DFT results

We ran r2SCAN+rVV10 on the reaction O-AlEt2* + H2O → O-AlEt(OH)* + C2H6 (co-reactant's ligand exchange; following O-H* + AlEt3 → O-AlEt2* + C2H6; the grafted Al is bonded to two O of the surface) on hydroxylated monoclinic HfO2(001), with 7.6 bridging OH per nm² (1.06 nm² cell) and found that its newly formed Al–O bond distance in the final state is 1.80 Å.

When a Cl atom (bonded to Si, and to Al of the surface; one of 2 alike) of intact adsorbed SiH2Cl2 on AlN(0001), with three F for every four top Al atoms (coverage 1.00 per nm²) is calculated with PBEsol ΔSCF on r2SCAN+rVV10 geometries (remark: its lab check passed, but had no case like this; the slab has an unscreened polarization field; the slab's own field lowers the top's lines by roughly 0.55 eV against the substrate's; at best metastable, as a reacted form is lower; a bond of the surface opens), the Cl 2p3/2 core ionization energy (relative to the vacuum level of the surface with no adsorbate, calibrated using one experimental peak) is 206.78 eV.

When platinum at the nickel position in Ni₃Si in Pm-3m is calculated with PBEsol on r2SCAN geometries (remark: not checked against measurements), the defect formation energy of dissolved Pt, chemical potentials fixed by bulk Pt and bulk Ni is 0.23 eV.

When the recoil ejection of ZnCl from the surface of clean amorphous InGaZnO₄ after addition of HCl at 7.7 nm⁻² (kick along the outward normal to the group ZnCl as a whole with ligands that it shared with its neighbours, which has 1 Zn-O, 2 Zn-Cl and 1 Cl-Zn bonds to the surface and whose Zn lies 0.91 Å below the highest atom, 1.16 nm² cell at 0 K) is calculated with DFT (r2SCAN) (remark: not checked against measurements; a learned potential made the glass), the energy cost of removing a neutral ZnCl group with both fragment and surface held rigid is 7.15 eV.

We ran PBE0-D3(BJ)/SMD//B3LYP-D4 with no outer waters on the aqueous equilibrium [Ce(C3H3O4)(OH)(H2O)6]²⁺ + C3H2O4²⁻ ⇌ [Ce(C3H2O4)2(H2O)4] + 3 H2O (ligand, in any protonation state: malonate) (remark: the same calculation in ωB97M-V/SMD missed its lab check; the method's mean absolute error on like measurements is 10.0 log units) and found that its log10 K_assoc at T = 25 °C is 21.4.

When a Ga atom (bonded to 5 O; 3.27 Å from the defect) at interstitial H (charge +1; as a hydroxyl; nearest metals In at 2.6 Å, In at 2.8 Å, In at 2.8 Å, Ga at 3.3 Å and In at 3.6 Å) in amorphous InGaO_x (In/Ga = 2/1) is calculated with LAK on r2SCAN geometries (remark: such values missed their lab check; a learned potential made the glass), the gallium-71 quadrupolar coupling C_Q is 21.4 MHz.

We ran RPBE//r2SCAN+rVV10 on the removal of one surface atom as NH3(g) on GaN(0001) with every outermost Ga singly capped (OH:H₂O = 3:1), after adsorptive uptake of 3.8 HCl nm⁻² (1.05 nm² cell) (remark: not checked against measurements; a rebuilt layer, which a real surface needn't reach; an upper bound; the polar slab has an unscreened field; the starting surface has a lower form) and found that its lowest removal energy found among the sites, with any ligands supplied by the surface is 0.80 eV.

We ran RPBE//rev-vdW-DF2 on the O-transfer step from adsorbed CH₃O to the Rh(100) surface, CH₃O* → CH₃* + O* and found that its barrier height from the adsorbed reactant to the transition state is 1.57 eV.

When an O atom (bonded to 3 In and 1 Zn; 3.15 Å from the defect) at an O vacancy holding two H (charge 0; as two H on metals; the missing O was bonded to 3 In; nearest metals In at 2.0 Å, In at 2.3 Å, In at 2.5 Å, Zn at 2.9 Å and In at 3.4 Å) in amorphous InZnO_x (In/Zn = 5/1) is calculated with HSE06 on r2SCAN geometries (remark: such values missed their lab check; a learned potential made the glass; the sign means little, as η is near 1), the ¹⁷O quadrupole coupling constant (C_Q) is -3.13 MHz.

We ran rev-vdW-DF2 on the reaction H2* → 2 H* on Si-terminated PtSi(011) (axes b < a < c) precovered with 12.7 Pt per nm² (1.58 nm² cell) (remark: this method missed its lab check on clean surfaces' barriers; the layer has a lower arrangement that the search missed; the surface itself rearranges; counts from the reactant's rearranged layer; the layer is metastable; the clean surface was searched harder than the layer; it binds differently on the clean surface) and found that its transition-state destabilisation relative to the clean surface, both energies referenced to the gas (positive = less stable) is -0.53 eV.

When an O atom (bonded to 1 Si at 1.64 Å and 2 W at 2.05 to 2.24 Å; 2.1 Å from the defect's centre; 1.3 Å outside the electrode's outer plane) at a W vacancy (in the electrode's outer plane) in a stack of amorphous SiO2 between W(110) electrodes with 1.8 more O per nm² is calculated with r2SCAN ΔSCF (remark: atoms' shifts narrowly missed their lab check; one small model of the interface; the stack has a lower, rebuilt form), the ΔBE (O 1s, same atom, with defect minus without) is -0.45 eV.

When a silicon dangling bond back-bonded to three silicon atoms near the interface of SiO₂ with Si(001) (0.7 Å into the Si from interface 2, total charge +1, reaction: Si-H → bare Si + H in a nearby bond) is calculated with DFT (r2SCAN) (remark: one path at one site in one model; the products have a lower arrangement; only H's modes are counted; the same calculation in HSE06 missed its lab check), the ZPE correction to the forward barrier (H) is -0.066 eV, the zero-point correction to the forward migration or reaction barrier for ²H is -0.047 eV, the ZPVE correction to the reverse reaction barrier with H is -0.088 eV, the ΔZPE‡_rev (D) is -0.062 eV, the zero-point energy of the products minus that of the reactants, with hydrogen is 0.022 eV and the reaction ZPE change, products minus reactants, with D is 0.015 eV.

When Si dangling-bond defect of the Si_2O≡Si type near the interface of Al₂O₃ on Si(001) (0.6 Å into the Si from interface 2, the lower (001) face of Si against Al2O3, total charge 0, reaction: Si• + HF → Si-F + H) is calculated with LC-ωPBE (remark: one path at one site in one model; the released atom ends up bonded, not free; an end point may not be fully relaxed; more than one step, with one saddle converged; the path dips below its start; not checked against measurements), the Ea (forward) is 1.36 eV.

When a pair made of sulfur at the nitrogen position and carbon at the boron position in c-BN (in its lowest form at each charge) is calculated with hybrid DFT (HSE06) (remark: the pair may not be bound; not checked against measurements), the (2+/+) level relative to the valence band maximum is 4.05 eV, the dε(+2/+1)/dP, referenced to the VBM is 6 meV/GPa and the pressure coefficient of EC − ε(+2/+1) is -3 meV/GPa.

When a pair made of a selenium substitutional and an indium substitutional in diamond cubic Si in Fd-3m (net spin 0 μB at charge +1 and 1 μB at charge 0) is calculated with DFT (r2SCAN) (remark: such values missed their lab check), the emission linewidth at 0 K for electron capture by the +1 charge state is 0.05 eV and the photoluminescence linewidth at 0 K for recombination of a valence-band hole with the defect in charge state 0 is 0.07 eV.

When Si on In's site next to a vacancy of P in zinc-blende InP in F-43m (in its lowest form at each charge) is calculated with DFT (r2SCAN), the relaxation volume ΔV_rel of the 0 charge state is -27.0 Å^3, the biaxial strain coefficient of the defect formation energy ((001) plane, tensile positive), lowest value over all orientations, charge state 0 is 72 meV/%, the biaxial strain coefficient of the defect formation energy ((001) plane, tensile positive), highest value over all orientations, charge state 0 is 169 meV/%, the lowest slope of formation energy vs. tensile strain among defect orientations, uniaxial stress along [110], charge 0 is -4 meV/% and the dE_f/dε for uniaxial stress ∥ [110] (ε > 0 in tension, q = 0, max. over orientations) is 152 meV/%.

We ran r2SCAN+rVV10 on a C atom (bonded to H, 2 C and Co; one of 5 alike) of intact adsorbed CoCp(CO)2 on Ir(111), with a quarter layer of O in fcc hollows (2×2) (coverage 0.98 per nm²) (remark: at best metastable, as a reacted form is lower; a bond of the surface opens) and found that its height relative to the topmost heavy atom of the surface before adsorption is 1.9 Å.

We ran r2SCAN+rVV10 on the ligand transfer F* + AlCl(CH3)2 → CH3* + AlFCl(CH3), which hands CH3 to a top Al atom (originally bonded to 5 F) on α-AlF3(11-20) (1.39 nm² cell) (remark: not checked against measurements) and found that its lowest bound-state energy found, referenced to the separated reactants is -3.19 eV and its reaction energy from the most strongly bound state found to the separated products is 3.06 eV.

When a pair made of magnesium at the silicon position and boron at the silicon position in beta-Si₃N₄ (charge -2, spin 1/2, about Cs symmetry, nucleus: N with 3 Si at 1.72 to 1.76 Å, 2.87 Å from the atom with the most spin, mean of 2 alike) is calculated with r2SCAN on HSE06 geometries (remark: in a test radical the isotropic part was over 25% off the all-electron value), the a_iso(¹⁴N) is 4.79 MHz and the ¹⁴N anisotropic hyperfine constant b (A∥ = a + 2b) is 3.25 MHz.

We ran HSE06 ΔSCF on a Zr atom (bonded to 6 O at 1.98 to 2.30 Å; 2.4 Å from the defect's centre; 3.2 Å into the amorphous Hf0.5Zr0.5O2 from the SiO2/Hf0.5Zr0.5O2 interface nearest the channel's lower face) at an O vacancy (charge +2; 0.9 Å into the amorphous Hf0.5Zr0.5O2 from the SiO2/Hf0.5Zr0.5O2 interface nearest the channel's lower face) in a stack of Hf₀.₅Zr₀.₅O₂/SiO₂/Si(001) (remark: atoms' shifts narrowly missed their lab check; one small model of the interface; includes a wider rearrangement of the stack; atoms move off their sites; a final state kept from drawing electrons into an empty level) and found that its Zr 3d core-level shift with respect to the mean binding energy in the interior of a-Hf₀.₅Zr₀.₅O₂ without the defect is 0.28 eV.

When an H atom (neighbours Zn at 1.69 Å (which has 3 O), Zn at 2.02 Å (4 O); nearest O at 2.61 and 2.69 Å) at interstitial H (charge -1; as H on metal; nearest metals Zn at 1.7 Å, Zn at 2.0 Å, Zn at 2.4 Å, Zn at 2.5 Å and Zn at 2.9 Å) in amorphous GaZnO_x (Ga/Zn = 1/5) is calculated with DFT (r2SCAN) (remark: such values missed their lab check, which had only other elements; a learned potential made the glass; usually not the lowest form at this charge), the nuclear quadrupole coupling constant C_Q of ²H is 0.039 MHz and the quadrupole asymmetry parameter η is 0.12.

When an O atom (bonded to 3 Ga; 3.48 Å from the defect) at interstitial H (charge -1; as H on metal; nearest metals Ga at 1.6 Å, Zn at 1.8 Å, Ga at 2.8 Å, Ga at 2.9 Å and Ga at 3.0 Å) in amorphous In-Ga-Zn oxide (In:Ga:Zn = 1:4:1) is calculated with DFT (r2SCAN) (remark: not checked against measurements; a learned potential made the glass; usually not the lowest form at this charge; without the cell's charged background, about 0.2 eV higher per unit of positive charge; with the core hole its sign may differ), the initial-state O 1s core-level binding energy shift relative to the O average in the defect-free film is -0.32 eV and the O 1s binding energy shift without final-state effects, relative to the same atom in the absence of the defect is 0.01 eV.

When a Cl atom (in Cl2MoO2; bonded to Mo; one of 2 alike) of reacted MoO2Cl2 (turned into Cl2FMoO2 (with F from the slab, on F and Ti)) on fluorinated anatase TiO₂ (101), terminal F density 5.2 nm⁻², bridging F density 5.2 nm⁻² (coverage 0.86 per nm²) is calculated with r2SCAN ΔSCF on r2SCAN+rVV10 geometries (remark: its lab check passed, but had no case like this; other products may be lower), the Cl 2p3/2 core ionization energy (relative to the vacuum level of the surface with no adsorbate, calibrated using one experimental peak) is 205.46 eV.

We ran RPBE//r2SCAN+rVV10 on the etch step Cl2(g) → Cl (on 1 Ga) + Cl (on 1 Sb) (Cl2 breaking its Cl-Cl bond) on bare GaSb(110) slab (1.58 nm² cell) (remark: not checked against measurements) and found that its energy of reaction (infinitely separated reactants to product) is -2.46 eV.